Simulation summary

- α-PtTi: PBEsol energy of formation -0.95 eV/atom
- Ta2CO [P4/mmm], on the lattice of Zr2CO: PBEsol lowest optical phonon at the zone centre (negative if imaginary) -204.8 cm⁻¹
- Zn3Hg3Cd2Se8 [P3m1], fixed Cd2Hg3Zn3S8 cell: r2SCAN+rVV10 calculated smallest direct gap 0.429 eV
- TiAl2 [P6222]: LDA density of states within about 0.2 eV of the Fermi level 1.230 states/eV per atom
- Zn2HgMg2S5 [R3m]: PBEsol calculated smallest direct gap 1.080 eV
- Zr3N2 [R3m]: PET-MAD-S 1.6 (machine-learned potential) lowest optical phonon at the zone centre (negative if imaginary) 85.99 cm⁻¹
- LiMn2GaO4 [I-42m]: r2SCAN (remark: not the ground state; doubtful: the gap is so narrow that the bands may be inverted) hole mass (harmonic mean over directions) 0.592 m_e
- Zn3PbTe4 [R3m]: PBEsol hole mass (harmonic mean over directions) 0.411 m_e
- Al6GaBN8 [F-43m], at p = 4.5 GPa: HSE06 calculated band gap 4.51 eV
- SnZnMgO4 [Imma]: r2SCAN lowest optical phonon at the zone centre (negative if imaginary) 116.2 cm⁻¹, mean lattice thermal conductivity at 300 K 20.10 W/(m K), mean lattice thermal conductivity at 300 K with a single isotope of each element 20.75 W/(m K)
- Al2GaAs3 [I-4m2], (110)-plane biaxial strain: -2.4%: PBEsol lowest optical phonon at the zone centre (negative if imaginary) 74.35 cm⁻¹, mean lattice thermal conductivity at 300 K 36.54 W/(m K), lattice thermal conductivity across the c axis at 300 K 40.08 W/(m K), mean lattice thermal conductivity at 300 K with a single isotope of each element 36.88 W/(m K)
- Ba3In2O6 [I4/mmm], +2% biaxial strain in the (110) plane, other dimensions held: r2SCAN lowest optical phonon at the zone centre (negative if imaginary) 50.50 cm⁻¹, mean electronic relative permittivity 4.255, long-wavelength refractive index (mean over directions) 2.063
- YAcRb2Te4 [P2/m]: PBEsol volume 39.1 Å³/atom
- Y3LaSe8 [Cm]: PET-OMAD-S+D3(BJ) (machine-learned potential) volume 25.4 Å³/atom
- LuAcNa2S4 [P2/m], fixed Na2AcLuSe4 cell: r2SCAN (remark: without LO-TO splitting) top optical phonon 256 cm-1
- trigonal potassium hexahydridosilicate: PBEsol lowest optical phonon at the zone centre (negative if imaginary) 114.1 cm⁻¹, mean electronic relative permittivity 3.428, long-wavelength refractive index (mean over directions) 1.851, birefringence (extraordinary less ordinary index) -0.067